Computed values

HSE06@PBE predicts that a (100)-oriented InAl2PAs2 surface in I-4m2 (8.1 Å film) has an ionization potential of 5.56 eV.
HSE06 gives Ga3AlN3P in Cm a theoretical widest gap near the Fermi level of 0.968 eV and a theoretical gap between filled and empty levels of 0.968 eV.
PBEsol predicts that the (100) surface of GaBi in P4/nmm (4.7 Å film) has a density of states within about 0.2 eV of the Fermi level of 0.294 states/eV per atom.
r2SCAN gives a (100) film of TaW (about 11 Å thick) a density of states within about 0.2 eV of the Fermi level of 0.882 states/eV per atom.
PBE gives a (11-20)-oriented CoCuSi4 surface in R-3m (7.7 Å film) (remark: doubtful: it includes the strain energy of another functional's geometry) a surface energy of 1.03 J/m².
HSE06 gives Co substituting for Os in FeSi-type OsSi in P213 (25% Co) a theoretical gap between filled and empty levels of 0.000 eV, a net spin moment of the cell of 1 μB and a largest spin moment on one atom of 1.444 μB.
r2SCAN gives Zr-site Hf (Hf_Zr) (next to 6 N) in Zr4CN3 in R-3m (25% Hf) a density of states within about 0.4 eV of the Fermi level of 0.286 states/eV per atom.
PBEsol predicts that a (100)-oriented titanium orthosilicate surface in Cmmm (6.2 Å film) has an ionization potential of 7.83 eV.
PET-OMAD-S (machine-learned potential) gives a neutral Pt vacancy (site 2 of 2) in BaSrPt2Sb6 in C2 (30-atom cell, from the pure elements) a formation energy of 0.89 eV.
PBEsol gives the (100) surface of Hf4AgCu in C2/m (5.7 Å film) a surface energy of 2.83 J/m².
PBE gives Si-site Ag (Ag_Si) (6-fold site) in ordered Sn0.25Si0.75O2 in Immm (1 in 12) a theoretical widest gap near the Fermi level of 2.458 eV and a theoretical gap between filled and empty levels of 0.250 eV.
RPBE gives a (111)-oriented silver surface in Fm-3m (4.8 Å film) a density of states within about 0.2 eV of the Fermi level of 0.300 states/eV per atom.
PBEsol predicts that a (010)-oriented LiBeBO3 surface in P-1 (11.9 Å film) has a surface energy of 1.34 J/m².
PW91 predicts that a (110)-oriented AgSe surface in F-43m (14.8 Å film) has a density of states within about 0.2 eV of the Fermi level of 0.964 states/eV per atom.
AM05 gives a neutral C vacancy (site 1 of 2) in Si4CGe3 in Pm (32-atom cell, from the pure elements) (remark: doubtful: it includes the strain energy of another functional's geometry) a formation energy of -0.20 eV.
GFN1-xTB (tight binding) predicts that Si-site Ga (Ga_Si) (next to 2 Ge and 2 Si) in Si2CGe in Pmm2 (1 in 16) has a density of states within about 0.4 eV of the Fermi level of 0.241 states/eV per atom.